Computed values

[r2SCAN with a full core hole] amorphous InGaZnO4 of low density (4.75 g/cm³), O atom (neighbours In at 2.13 Å (which has 4 O), In at 2.13 Å (5 O), Zn at 2.17 Å (4 O), In at 2.27 Å (5 O); 2.28 Å from the defect) at an O vacancy (charge +2; the missing O was bonded to 3 In and 1 Ga; nearest metals In at 2.4 Å, In at 2.6 Å, Ga at 2.7 Å, In at 3.0 Å and Zn at 3.6 Å), 1 eV broadening, energy scale calibrated to ZnO's measured peak (remark: such values missed their lab check; a learned potential made the glass; the structure isn't a minimum in HSE06; includes a lasting rearrangement of the glass): onset of the O K-edge absorption (where the cross-section reaches 0.25 Mb) = 531.46 eV, centroid of the O K-edge absorption (over 528 to 548 eV) = 538.10 eV, peak energy of the O K-edge absorption (1st of 3 peaks) = 532.9 eV, peak energy of the O K-edge absorption (2nd of 3 peaks) = 536.7 eV, peak energy of the O K-edge absorption (3rd of 3 peaks) = 540.0 eV
[LAK with a full core hole on r2SCAN geometries] a-In-Zn-O (cation ratio In:Zn = 5:1), O atom (neighbours Zn at 1.96 Å (which has 4 O), In at 2.11 Å (5 O), In at 2.19 Å (6 O), In at 2.22 Å (6 O)), pristine, quenched model 3, 1 eV broadening, energies calibrated against the measured ZnO peak (remark: such values missed their lab check; a learned potential made the glass): onset of the O K-edge absorption (where the cross-section reaches 0.25 Mb) = 532.03 eV, centroid of the O K-edge absorption (over 528 to 548 eV) = 538.26 eV, peak energy of the O K-edge absorption (1st of 2 peaks) = 534.3 eV, peak energy of the O K-edge absorption (2nd of 2 peaks) = 538.6 eV
[r2SCAN with half a core hole] a-InGaZnO (In:Ga:Zn = 2:1:3), O atom (neighbours Ga at 1.84 Å (which has 4 O), Zn at 2.03 Å (4 O), In at 2.17 Å (6 O), In at 2.20 Å (6 O)), pristine, quenched model 3, 1 eV broadening, energies calibrated against the measured ZnO peak (remark: such values missed their lab check; a learned potential made the glass): onset of the O K-edge absorption (where the cross-section reaches 0.25 Mb) = 532.42 eV, centroid of the O K-edge absorption (over 528 to 548 eV) = 539.18 eV, peak energy of the O K-edge absorption (1st of 3 peaks) = 534.3 eV, peak energy of the O K-edge absorption (2nd of 3 peaks) = 537.9 eV, peak energy of the O K-edge absorption (3rd of 3 peaks) = 544.4 eV
[LAK with a full core hole on r2SCAN geometries] a-InGaZnO (In:Ga:Zn = 2:3:1), O atom (neighbours Ga at 1.97 Å (which has 5 O), Ga at 2.02 Å (5 O), In at 2.29 Å (6 O), In at 2.31 Å (6 O)), 1 eV broadening applied, energies calibrated with the experimental ZnO peak, for defect-free quenched realization 2 after reorganising to a lower-energy structure (remark: such values missed their lab check; a learned potential made the glass): onset of the O K-edge absorption (where the cross-section reaches 0.25 Mb) = 532.27 eV, centroid of the O K-edge absorption (over 528 to 548 eV) = 538.33 eV, peak energy of the O K-edge absorption (1st of 3 peaks) = 533.8 eV, peak energy of the O K-edge absorption (2nd of 3 peaks) = 538.3 eV, peak energy of the O K-edge absorption (3rd of 3 peaks) = 542.6 eV
[r2SCAN with half a core hole] a-In-Ga-O (cation ratio In:Ga = 1:5), O atom (neighbours Ga at 1.87 Å (which has 5 O), Ga at 1.94 Å (5 O), In at 2.08 Å (5 O)), pristine, quenched model 6, 1 eV broadening, energies calibrated against the measured ZnO peak (remark: such values missed their lab check; a learned potential made the glass): onset of the O K-edge absorption (where the cross-section reaches 0.25 Mb) = 531.72 eV, centroid of the O K-edge absorption (over 528 to 548 eV) = 539.28 eV, peak energy of the O K-edge absorption (1st of 4 peaks) = 533.5 eV, peak energy of the O K-edge absorption (2nd of 4 peaks) = 536.9 eV, peak energy of the O K-edge absorption (3rd of 4 peaks) = 538.9 eV, peak energy of the O K-edge absorption (4th of 4 peaks) = 541.0 eV
[LAK with a full core hole on r2SCAN geometries] a-In-Zn-O (cation ratio In:Zn = 1:2), O atom (neighbours In at 2.07 Å (which has 5 O), In at 2.16 Å (5 O), In at 2.19 Å (6 O)), pristine, quenched model 6, 1 eV broadening, energies calibrated against the measured ZnO peak (remark: such values missed their lab check; a learned potential made the glass): onset of the O K-edge absorption (where the cross-section reaches 0.25 Mb) = 530.92 eV, centroid of the O K-edge absorption (over 528 to 548 eV) = 538.32 eV, peak energy of the O K-edge absorption (1st of 2 peaks) = 532.4 eV, peak energy of the O K-edge absorption (2nd of 2 peaks) = 538.6 eV
[r2SCAN with a full core hole] a-InGaZnO (In:Ga:Zn = 3:2:1), O atom (neighbours Ga at 1.89 Å (which has 4 O), Zn at 1.93 Å (4 O), In at 2.09 Å (6 O)), pristine, quenched model 5, 1 eV broadening, energies calibrated against the measured ZnO peak (remark: such values missed their lab check; a learned potential made the glass): onset of the O K-edge absorption (where the cross-section reaches 0.25 Mb) = 531.78 eV, centroid of the O K-edge absorption (over 528 to 548 eV) = 538.68 eV, peak energy of the O K-edge absorption (1st of 3 peaks) = 535.0 eV, peak energy of the O K-edge absorption (2nd of 3 peaks) = 537.6 eV, peak energy of the O K-edge absorption (3rd of 3 peaks) = 541.3 eV
[r2SCAN with a full core hole] amorphous Ga-Zn oxide (Ga:Zn = 5:1), O atom (of a hydroxyl; neighbours Ga at 1.89 Å (which has 4 O), Ga at 1.90 Å (4 O); H at 0.991 Å; 0.99 Å from the defect) at interstitial H (charge +1; as a hydroxyl; nearest metals Ga at 2.4 Å, Ga at 2.5 Å, Ga at 2.7 Å, Ga at 3.1 Å and Ga at 3.4 Å), 1 eV broadening, energy scale calibrated to ZnO's measured peak (remark: such values missed their lab check; a learned potential made the glass; includes a lasting rearrangement of the glass): onset of the O K-edge absorption (where the cross-section reaches 0.25 Mb) = 534.39 eV, centroid of the O K-edge absorption (over 528 to 548 eV) = 539.67 eV, peak energy of the O K-edge absorption (1st of 3 peaks) = 536.1 eV, peak energy of the O K-edge absorption (2nd of 3 peaks) = 538.8 eV, peak energy of the O K-edge absorption (3rd of 3 peaks) = 543.8 eV
[r2SCAN with half a core hole] a-InGaZnO (In:Ga:Zn = 1:4:1), O atom (neighbours Ga at 1.83 Å (which has 4 O), Ga at 1.87 Å (4 O), Ga at 2.02 Å (6 O); 3.39 Å from the defect) at an O vacancy (charge +2; the missing O was bonded to 1 In and 2 Ga; nearest metals Ga at 2.6 Å, In at 2.7 Å, Ga at 3.1 Å, Ga at 3.3 Å and Zn at 3.4 Å), spectrum broadened by 1 eV, photon energies calibrated using the experimental ZnO peak (remark: such values missed their lab check; a learned potential made the glass; includes a lasting rearrangement of the glass): onset of the O K-edge absorption (where the cross-section reaches 0.25 Mb) = 533.06 eV, centroid of the O K-edge absorption (over 528 to 548 eV) = 539.34 eV, peak energy of the O K-edge absorption (1st of 3 peaks) = 535.4 eV, peak energy of the O K-edge absorption (2nd of 3 peaks) = 539.5 eV, peak energy of the O K-edge absorption (3rd of 3 peaks) = 540.7 eV
[r2SCAN with half a core hole] a-In-Ga-O (cation ratio In:Ga = 1:1), O atom (neighbours Ga at 1.83 Å (which has 4 O), In at 2.08 Å (5 O), In at 2.22 Å (6 O)), pristine, quenched model 5, 1 eV broadening, energies calibrated against the measured ZnO peak (remark: such values missed their lab check; a learned potential made the glass): onset of the O K-edge absorption (where the cross-section reaches 0.25 Mb) = 531.63 eV, centroid of the O K-edge absorption (over 528 to 548 eV) = 538.81 eV, peak energy of the O K-edge absorption (1st of 5 peaks) = 533.1 eV, peak energy of the O K-edge absorption (2nd of 5 peaks) = 534.4 eV, peak energy of the O K-edge absorption (3rd of 5 peaks) = 536.3 eV, peak energy of the O K-edge absorption (4th of 5 peaks) = 539.1 eV
[r2SCAN with a full core hole] In2O3 in the amorphous state, O atom (of a hydroxyl; neighbours In at 2.19 Å (which has 5 O), In at 2.31 Å (6 O), In at 2.47 Å (5 O); H at 0.974 Å; 0.97 Å from the defect) at interstitial H (charge +1; as a hydroxyl; nearest metals In at 2.6 Å, In at 2.7 Å, In at 3.1 Å, In at 3.3 Å and In at 3.4 Å), spectrum broadened by 1 eV, photon energies calibrated using the experimental ZnO peak (remark: such values missed their lab check; a learned potential made the glass; includes a lasting rearrangement of the glass): onset of the O K-edge absorption (where the cross-section reaches 0.25 Mb) = 533.09 eV, centroid of the O K-edge absorption (over 528 to 548 eV) = 539.17 eV, peak energy of the O K-edge absorption (1st of 2 peaks) = 535.1 eV, peak energy of the O K-edge absorption (2nd of 2 peaks) = 538.3 eV
[r2SCAN with a full core hole] a-Ga-Zn-O (cation ratio Ga:Zn = 1:2), O atom (neighbours Ga at 1.83 Å (which has 4 O), Ga at 1.83 Å (4 O), Ga at 2.08 Å (5 O)), pristine, quenched model 1, 1 eV broadening, energies calibrated against the measured ZnO peak (remark: such values missed their lab check; a learned potential made the glass): onset of the O K-edge absorption (where the cross-section reaches 0.25 Mb) = 532.54 eV, centroid of the O K-edge absorption (over 528 to 548 eV) = 538.73 eV, peak energy of the O K-edge absorption (1st of 4 peaks) = 534.8 eV, peak energy of the O K-edge absorption (2nd of 4 peaks) = 538.6 eV, peak energy of the O K-edge absorption (3rd of 4 peaks) = 541.8 eV, peak energy of the O K-edge absorption (4th of 4 peaks) = 545.7 eV